Computed values

Al3Sc (space group Pm-3m), free-standing 0.65 nm diameter [100] nanowire, 8 atoms per repeat, as Al6Sc2, in a competing spin state with moments of up to 0.09 μB that sum to 0.16 μB
functional: r2SCAN
E − E(nonmagnetic) per 8-atom cell: -0.004 eV